Computed values

Q: What does HSE give for trigonal cesium aluminum bismuth hydride CsAlBiH (space group P3m1, #156)?
A: The lattice constant a is 4.563 Å, the lattice constant c is 6.746 Å, the density is 5.048 g/cc, the average distance from each atom to its closest neighbor is 2.242 Å and the average distance from Cs to its 3 nearest neighbors is 2.878 Å.

Task: estimate the r²SCAN result for orthorhombic iron manganese boride Fe3MnB2 (space group Fmm2, #42).
Answer: lattice constant a 4.257 Å, cell parameter along the b axis 7.236 Å, lattice constant c 7.276 Å, density 7.234 g/cc, average distance from each atom to its closest neighbor 2.167 Å and average distance from Mn to its 15 nearest neighbors 2.520 Å

When ThO2 (cubic, Fm-3m) at ambient pressure is measured, a = 5.59 Å. When ThO2 (fluorite, Fm-3m) at ambient pressure is measured, the density is 10.05 g/cm³.
Q: What does r²SCAN give for cubic thorium(IV) oxide (ThO2) (space group Fm-3m, #225) (pressurized to 6 GPa)?
A: The lattice constant a is 5.550 Å, the density is 10.26 g/cc, the average distance from each atom to its closest neighbor is 2.403 Å, the minimum first-shell distance around Th is 2.403 Å, the longest Th–X distance (X = first-shell neighbor) is 2.403 Å and the relative change in volume ΔV/V0 is -2.773 %.

Task: estimate the r²SCAN result for cubic Hf-Pt-Ni-Zn compound HfPtNiZn (space group F-43m, #216) (biaxial ε∥ = +2%, (111) plane).
Answer: lattice constant a 6.269 Å, density 13.43 g/cc, average distance from each atom to its closest neighbor 2.618 Å, minimum first-shell distance around Ni 2.578 Å, longest Ni–X distance (X = first-shell neighbor) 2.760 Å and out-of-plane strain ε⊥ for the (111) orientation -1.791 %